Simulation summary

crystal	system	method	remark	result
Cu2O(100) with 5.6 bridging OH/nm² (model of native copper oxide)	reaction butanal → butanal* (bound by its C and its O, with one of the surface's OH pulled off it and onto the C), lateral cell area 1.43 nm², under 10 Pa of gas	transition-state theory on HSE06-D3(BJ)//r²SCAN+rVV10	r2SCAN+rVV10 missed its lab check on sticking probabilities; the product can fall back, so it assumes a further step that takes 1 s	log10 of net reaction events per site per second at 150 °C, disregarding competing reactions -5.4; log10 of net reaction events per site per second at 250 °C, disregarding competing reactions -6.6; log10 of net reaction events per site per second at 350 °C, disregarding competing reactions -7.8; log10 of net reaction events per site per second at 450 °C, disregarding competing reactions -8.8
(2×1)-O/W(110) with 1/2 ML of O at 3-fold sites	reaction Ru(tmm)(CO)3 → Ru(CO)3* + tmm* (Ru(tmm)(CO)3 = tricarbonyl(trimethylenemethane)ruthenium), surface cell area 1.13 nm²	r²SCAN+rVV10	not checked against measurements	energy change from isolated reactants to adsorbed products, surface annealed -2.47 eV
amorphous Al2O3 surface with an OH density of 7.2 nm⁻²	(cyclopentadienyl)indium adsorbed on a full inhibitor layer of (dimethylamino)trimethylsilane (bound by SiMe3(NMe2) + H* → SiC3H9* + C2H7N; 2.7 per nm²), lateral cell area 1.11 nm², under 10 Pa of gas	transition-state theory on optB88-vdW//r²SCAN+rVV10	not checked against measurements; one patch of a glass that a learned potential made; the slab has a lower form; with estimated vibrations	base-10 logarithm of the equilibrium fractional coverage of the intact adsorbate at 250 °C, without reactions -5.9
methylated amorphous SiO2 with 2.8 Si-CH3/nm² and 1.4 OH/nm² (model of SiOCH)	reaction Ru(tmm)(CO)3 → Ru(tmm)(CO)2* + CO (Ru(tmm)(CO)3 = tricarbonyl(trimethylenemethane)ruthenium) at a full inhibitor layer of (3-aminopropyl)triethoxysilane (bound by APTES + H* → SiC7H18NO2* + C2H6O; 0.7 per nm²), surface cell area 1.45 nm²	ωB97M-V//r²SCAN+rVV10	not checked against measurements; one patch of a glass that a learned potential made; the slab may have a lower form	ETS − E(separated reactants) 1.02 eV; activation energy from the adsorbed state 1.74 eV; ETS(inhibited) − ETS(uninhibited), each at its best site -0.09 eV; reaction energy before product desorption, relative to the separated reactants 0.88 eV; overall reaction energy, separated reactants to separated products 1.10 eV